formula & space group & method & result \\
\hline
Bi2TlO4Cl & P4/mmm & r2SCAN+rVV10 & density 9.08 g/cm³; energy above competing phases -16 meV/atom; cohesive energy 3.79 eV/atom \\
B2 GaRu & - & DFT-r2SCAN & density 10.52 g/cm³; energy above competing phases 5 meV/atom; cohesive energy 4.89 eV/atom; states at Fermi level 0.88 per eV per atom \\